compound, system, functional, result
"TiO2 (anatase, (101) surface, no adsorbates)", "ordered monolayer of the thiol C6HF5S (R-SH → RS* + H*, R = pentafluorophenyl, H* on a surface anion), 2.07 molecules per nm², 2 per cell", rev-vdW-DF2, mean number of bonds to the surface 2 per molecule; mean bond length from the molecule's S to the surface's Ti 2.46 Å; mean bond length from the molecule's F to the surface's Ti 2.55 Å
bare AlN(10-10) surface, "ordered monolayer of the carboxylic acid C13H10O2 (R-COOH → RCOO* + H*, R = biphenyl-4-yl, H* on a surface anion), 3.24 molecules per nm², 1 per cell", rev-vdW-DF2, mean number of bonds to the surface 2 per molecule; mean bond length from the molecule's O to the surface's Al 1.88 Å